Calculated properties

compound; space group; theory; remark; result; lab value
CoF2 (100) [P42/mnm]/AlInP2 (112) [P-4m2] [zincblende (110)] interface; -; r2SCAN+rVV10; -; "work of separation 1.23 J/m²; shortest distance across 1.84 Å; interface dipole -0.109 eV"; -
BAs (111)B [F-43m]/MoTe2 (0001) [P63/mmc] interface; -; r2SCAN+rVV10; -; "work of separation 0.548 J/m²; shortest distance across 3.49 Å"; -
F-43m ZnTe(110) on P63/mmc MoTe2(0001); -; r2SCAN+rVV10 with HSE06 band edges; -; "valence offset (film less substrate) -0.261 eV; conduction offset (film less substrate) 0.564 eV"; -
monolayer MoTe2 on TiN(100); -; r2SCAN+rVV10 with HSE06 band edges; this method failed a lab check: a barrier's change between two contacts, against spectra; "electron barrier 0.198 eV; hole barrier 1.18 eV"; -
MgSb2O6 (001) [P42/mnm]/BaSe3 (001) [P-421m]; -; r2SCAN+rVV10 with HSE06 band edges; -; "valence offset (film less substrate) -2.36 eV; conduction offset (film less substrate) -0.947 eV"; -
double-layer Li2Pt(OH)6; -; r2SCAN+rVV10; -; "work of separation 0.772 J/m²; shear stiffness 194 GPa/nm; gap between the layers' outermost nuclei 0.799 Å"; -
ZnCl2 (100) [Pna21]/Zr3GeO8 (101) [I-42m]; -; r2SCAN+rVV10 with HSE06 band edges; -; "valence offset (film less substrate) 0.768 eV; conduction offset (film less substrate) 0.619 eV"; -
AgInSe2 (101) [I-42d]/AgInS2 (101) [I-42d] interface; -; r2SCAN+rVV10; -; "work of separation 1.07 J/m²; shortest distance across 2.48 Å; interface dipole -0.279 eV"; -
BaSrTi2O6 (100) [I4mm] [perovskite (110)]/Sb2S3 (100) [Pnma] interface; -; r2SCAN+rVV10; -; "work of separation 0.362 J/m²; shortest distance across 2.01 Å; interface dipole -0.415 eV"; -
ScPdSb (110) [F-43m]/LaAlO3 (10-14) [R-3c]; -; r2SCAN+rVV10 with HSE06 band edges; -; "valence offset (film less substrate) 4.38 eV; conduction offset (film less substrate) -0.465 eV"; -
MoSTe on ZrS2; -; r2SCAN+rVV10; unreliable, as it has next to no gap; "binding energy 16.5 meV/Å²; spacing 3.60 Å; interface dipole -0.576 eV"; -
B33 TiNi; Cmcm; r2SCAN; -; "density 6.54 g/cm³; energy above competing phases -32 meV/atom; cohesive energy 5.07 eV/atom; states at Fermi level 0.38 per eV per atom"; TiNi (phase not stated): density 6.5 g/cm³ (296 K, Nitinol 55, 55 wt% Ni)